Computed values

Within PBEsol, the ordered Ga0.4Al0.6P0.4As0.6 (010) surface [Cm] (film 5.9 angstroms in thickness) is found to have a calculated smallest direct gap of 0.634 eV.

LiMg7 [P-6m2] (+0.5% biaxial strain in the (0001) plane) was studied in PBEsol, where its a-axis length equals 6.373 Å and its c-axis lattice parameter equals 5.052 Å.